| compound | symmetry | system | theory | result |
|---|---|---|---|---|
| Mg2C | Fm-3m | interstitial As | the study of a defect (r²SCAN, against HSE06's band edges) | defect's formation energy in mid-gap, under the growth that favours it 5.61 eV; interstitial's formation energy in mid-gap, from its element 3.63 eV |
| stannous oxide | Pmn2<sub>1</sub>, orthorhombic | P atom occupying an O lattice site | the study of a defect (r²SCAN+rVV10, against HSE06's band edges) | defect's formation energy in mid-gap, under the growth that favours it 2.69 eV |
| In<sub>2</sub>SnTe | I-42d, tetragonal | Cr atom occupying an In lattice site | the study of a defect (r²SCAN+rVV10, against HSE06's band edges) | defect's formation energy in mid-gap, under the growth that favours it 1.32 eV |
| Y<sub>3</sub>IrO<sub>6</sub> | R-3, rhombohedral | Zn at an interstitial site | the study of a defect (r²SCAN, against HSE06's band edges) | defect's formation energy in mid-gap, under the growth that favours it 4.54 eV; interstitial's formation energy in mid-gap, from its element 2.77 eV |
| ordered Mg<sub>0.5</sub>Hg<sub>0.5</sub>SiP<sub>2</sub> | I-4, tetragonal | B at an interstitial site | the study of a defect (r²SCAN, against HSE06's band edges) | defect's formation energy in mid-gap, under the growth that favours it 3.86 eV; interstitial's formation energy in mid-gap, from its element 3.05 eV |
| monoclinic copper germanium sulphide | Cc, monoclinic | Mg at an interstitial site | the study of a defect (r²SCAN, against HSE06's band edges) | defect's formation energy in mid-gap, under the growth that favours it 2.84 eV; interstitial's formation energy in mid-gap, from its element -0.05 eV |
| Ag2Ga2SeS3 | C2 | Ag on Ga's site | the study of a defect (r²SCAN, against HSE06's band edges) | defect's formation energy in mid-gap, under the growth that favours it 1.22 eV; defect's formation energy in mid-gap on its cheapest site, under the growth that favours it 1.22 eV |
| Ag2SnTe2Se | Cmc21 | interstitial Pd | the study of a defect (r²SCAN+rVV10, against HSE06's band edges) | defect's formation energy in mid-gap, under the growth that favours it 1.23 eV; interstitial's formation energy in mid-gap, from its element 0.18 eV |
| Ca<sub>4</sub>GeN<sub>4</sub> | P2<sub>1</sub>/c, monoclinic | Mg at an interstitial site | the study of a defect (r²SCAN, against HSE06's band edges) | defect's formation energy in mid-gap, under the growth that favours it 2.00 eV; interstitial's formation energy in mid-gap, from its element 1.20 eV |
| LaYO<sub>2</sub>(O<sub>2</sub>) | Cm, monoclinic | Na atom occupying an Y lattice site | the study of a defect (r²SCAN, against HSE06's band edges, with one trapped carrier's self-interaction removed) | defect's formation energy in mid-gap, under the growth that favours it -1.22 eV |
| Ag2MgSiSe2S2 | C2 | Al on Mg's site | the study of a defect (r²SCAN, against HSE06's band edges, with one trapped carrier's self-interaction removed) | defect's formation energy in mid-gap, under the growth that favours it 0.58 eV |
| Zn<sub>3</sub>TeS<sub>2</sub> | Cc, monoclinic | Co at an interstitial site | the study of a defect (r²SCAN, against HSE06's band edges) | defect's formation energy in mid-gap, under the growth that favours it 2.03 eV; interstitial's formation energy in mid-gap, from its element 2.03 eV |
| Cs<sub>3</sub>ReN<sub>3</sub> | P2<sub>1</sub>/c, monoclinic | H at an interstitial site | the study of a defect (r²SCAN, against HSE06's band edges) | defect's formation energy in mid-gap, under the growth that favours it 1.00 eV; formation energy of interstitial H⁺ at the valence-band top 0.07 eV |
| Cs2Se | Pnma | interstitial H | the study of a defect (r²SCAN+rVV10, against HSE06's band edges) | defect's formation energy in mid-gap, under the growth that favours it 1.46 eV |
| 2H-WS2 | P63/mmc | Bi on S's site | the study of a defect (r²SCAN+rVV10, against HSE06's band edges) | defect's formation energy in mid-gap, under the growth that favours it 1.37 eV |
| CuGa3As2Te2 | P-4m2 | interstitial Ni | the study of a defect (r²SCAN+rVV10, against HSE06's band edges) | defect's formation energy in mid-gap, under the growth that favours it 1.63 eV; interstitial's formation energy in mid-gap, from its element 1.32 eV |
| ordered InSb<sub>0.5</sub>As<sub>0.5</sub> | P-4m2, tetragonal | Co at an interstitial site | the study of a defect (r²SCAN+rVV10, against HSE06's band edges) | defect's formation energy in mid-gap, under the growth that favours it 1.64 eV; interstitial's formation energy in mid-gap, from its element 1.64 eV |
| ordered InSb<sub>0.25</sub>As<sub>0.75</sub> | P-43m, cubic | Na at an interstitial site | the study of a defect (r²SCAN+rVV10, against HSE06's band edges) | defect's formation energy in mid-gap, under the growth that favours it 0.05 eV; interstitial's formation energy in mid-gap, from its element -0.70 eV |
| Al<sub>7</sub>BN<sub>8</sub> | Cm, monoclinic | S at an interstitial site | the study of a defect (r²SCAN, against HSE06's band edges) | defect's formation energy in mid-gap, under the growth that favours it 4.22 eV; interstitial's formation energy in mid-gap, from its element 3.63 eV |
| K<sub>2</sub>Zn<sub>2</sub>O<sub>3</sub> | P2<sub>1</sub>/c, monoclinic | Na at an interstitial site | the study of a defect (r²SCAN, against HSE06's band edges) | defect's formation energy in mid-gap, under the growth that favours it 0.81 eV; interstitial's formation energy in mid-gap, from its element 0.29 eV |
| Cs<sub>2</sub>Mg<sub>3</sub>SnP<sub>4</sub> | Cm, monoclinic | H at an interstitial site | the study of a defect (r²SCAN, against HSE06's band edges) | defect's formation energy in mid-gap, under the growth that favours it 0.47 eV |
| Ag<sub>3</sub>Hg<sub>2</sub>In<sub>3</sub>Te<sub>8</sub> | P-4, tetragonal | native Ag interstitial | the study of a defect (r²SCAN+rVV10, against HSE06's band edges) | defect's formation energy in mid-gap, under the growth that favours it 0.43 eV; interstitial's formation energy in mid-gap, from its element 0.43 eV |
| AgMg2GaTe4 | I-42m | Tl on Ga's site | the study of a defect (r²SCAN+rVV10, against HSE06's band edges) | defect's formation energy in mid-gap, under the growth that favours it 0.54 eV |
| Ca2ZrO4 | Pbam | interstitial Br | the study of a defect (r²SCAN, against HSE06's band edges) | defect's formation energy in mid-gap, under the growth that favours it 4.51 eV; interstitial's formation energy in mid-gap, from its element 3.43 eV |
| PbSnTe<sub>2</sub> | P4/mmm, tetragonal | Li at an interstitial site | the study of a defect (r²SCAN+rVV10, against HSE06's band edges) | defect's formation energy in mid-gap, under the growth that favours it 0.86 eV; interstitial's formation energy in mid-gap, from its element -0.63 eV |
| 4H-SiC | P63mc | Ti on Si's site | the study of a defect (r²SCAN, against HSE06's band edges) | defect's formation energy in mid-gap, under the growth that favours it 2.33 eV; defect's formation energy in mid-gap on its cheapest site, under the growth that favours it 2.33 eV |
| ordered In<sub>0.25</sub>Ga<sub>1.75</sub>O<sub>3</sub> | P-1, triclinic | N atom occupying an O lattice site | the study of a defect (r²SCAN, against HSE06's band edges) | defect's formation energy in mid-gap, under the growth that favours it 2.12 eV |
| Y<sub>3</sub>AlO<sub>6</sub> | Cmc2<sub>1</sub>, orthorhombic | Ag at an interstitial site | the study of a defect (r²SCAN, against HSE06's band edges) | defect's formation energy in mid-gap, under the growth that favours it 4.72 eV; interstitial's formation energy in mid-gap, from its element 4.72 eV |
| CuInSnSe<sub>4</sub> | I-4, tetragonal | Mg at an interstitial site | the study of a defect (r²SCAN, against HSE06's band edges) | defect's formation energy in mid-gap, under the growth that favours it 0.76 eV; interstitial's formation energy in mid-gap, from its element -1.81 eV |
| Ca<sub>3</sub>Si<sub>2</sub>P<sub>4</sub> | P2<sub>1</sub>/c, monoclinic | Ni atom occupying a Si lattice site | the study of a defect (r²SCAN, against HSE06's band edges) | defect's formation energy in mid-gap, under the growth that favours it 1.53 eV |
| Lu<sub>2</sub>Zr<sub>2</sub>O<sub>7</sub> | C2/m, monoclinic | Na at an interstitial site | the study of a defect (r²SCAN, against HSE06's band edges, with one trapped carrier's self-interaction removed) | defect's formation energy in mid-gap, under the growth that favours it -1.04 eV; mid-gap cost of interstitial Na from its element -1.15 eV |
| Cu<sub>2</sub>ZnGeTeS<sub>3</sub> | Cm, monoclinic | Zr atom occupying a Cu lattice site | the study of a defect (r²SCAN, against HSE06's band edges) | defect's formation energy in mid-gap, under the growth that favours it 3.44 eV |